First-principles data

compound & symmetry & method & result \\
\hline
VNiB3 & Cmcm, no. 63 & DFT-r2SCAN & average V Bader charge 1.32 e; average Ni Bader charge 0.26 e; average B Bader charge -0.53 e \\
Sr2Mg12Zn7 & P-6, no. 174 & DFT-r2SCAN & average Sr Bader charge 1.32 e; average Mg Bader charge 1.32 e; average Zn Bader charge -2.63 e \\
Li2S2O6·2H2O & Pnma & r2SCAN+rVV10 & average Li Bader charge 0.92 e; average H Bader charge 0.63 e; average S Bader charge 3.31 e; average O Bader charge -1.37 e \\
Pt15ZnSn4 & P4/mmm, no. 123 & DFT-r2SCAN & average Pt Bader charge -0.38 e; average Zn Bader charge 0.78 e; average Sn Bader charge 1.25 e \\
Sr6MgAl & I4/mmm, no. 139 & DFT-r2SCAN & average Sr Bader charge 0.63 e; average Mg Bader charge -1.51 e; average Al Bader charge -2.28 e \\
AgH2As3O9 & P-1, no. 2 & DFT-r2SCAN & average Ag Bader charge 0.79 e; average H Bader charge 0.66 e; average As Bader charge 2.86 e; average O Bader charge -1.19 e \\
CuTiF6 (copper(II) hexafluorotitanate) & P-1, no. 2 & r2SCAN+U & average Cu Bader charge 1.52 e; average Ti Bader charge 2.60 e; average F Bader charge -0.69 e \\
Au6Zn12Sn & R-3m, no. 166 & DFT-r2SCAN & average Au Bader charge -0.79 e; average Zn Bader charge 0.38 e; average Sn Bader charge 0.18 e \\